Computed values

[r2SCAN+rVV10] bare α-Al2O3(0001), reaction SiH2Cl2 → SiH2Cl* + Cl* (dissociative adsorption), in-plane supercell area of 1.37 nm² (remark: charges from the smooth valence density): effective Bader charge at the TS geometry of the O atom taking part in the reaction = -1.64 e, effective Bader charge at the TS geometry of the Al atom taking part in the reaction = 2.46 e, effective Bader charge at the TS geometry of the Si atom taking part in the reaction = 2.73 e, effective Bader charge at the TS geometry of the Cl atom taking part in the reaction = -0.77 e
[r2SCAN+rVV10] GaN(0001), with OH on three in four of the top Ga atoms and H2O on the rest, etch step *Ga + *OH + HBr(g) → *Ga-Br + H2O(g) (HBr turning OH into H2O), 1.05 nm² cell (remark: other bonds change too; the polar slab has an unscreened field; the saddle covers only a later part of the step; the saddle may be that of another motion; the surface is metastable, as it has a lower form): q_TS(O) of the reacting atom (Bader) = -1.29 e, q_TS(Br) of the reacting atom (Bader) = -0.72 e, q_TS(H) of the reacting atom (Bader) = 0.62 e
[r2SCAN+rVV10] hydroxylated monoclinic HfO2(-111), with 2.3 terminal OH and 2.3 bridging OH per nm², reaction O-H* + O-GaMe2* → (O)2GaMe* + CH4 (later ligand exchange; following O-H* + GaMe3 → O-GaMe2* + CH4; the grafted Ga is bonded to one O and one OH of the surface), 1.31 nm² cell (remark: charges from the smooth valence density): effective Bader charge at the TS geometry of the O atom taking part in the reaction = -1.25 e, effective Bader charge at the TS geometry of the H atom taking part in the reaction = 0.42 e, effective Bader charge at the TS geometry of the Ga atom taking part in the reaction = 1.59 e, effective Bader charge at the TS geometry of the C atom taking part in the reaction = -0.40 e
[r2SCAN+rVV10] OH-terminated α-cristobalite SiO₂(101), 4.9 single SiOH/nm², reaction CoCp(CO)2 → Co(C5H5)(CO)* + CO (neutral ligand's displacement), A = 1.63 nm² per surface cell: Bader atomic charge Q(O) of the reacting atom in the transition-state structure = -1.45 e, Bader atomic charge Q(Co) of the reacting atom in the transition-state structure = 0.79 e, Bader atomic charge Q(C) of the reacting atom in the transition-state structure = 0.97 e